compound	functional	height of Zr relative to the top atomic plane of the clean surface [Å]	off-site displacement of Zr [Å]	minimum Zr–Ru interatomic distance [Å]	AIM atomic charge q_Zr [e]	Δr$_{max}$ (host atoms) [Å]
single zirconium solute atom on a substitutional site 4.6 Å below the (10$\bar{1}$0) surface of ruthenium	rev-vdW-DF2	-4.56	0.04	2.71	1.41	0.10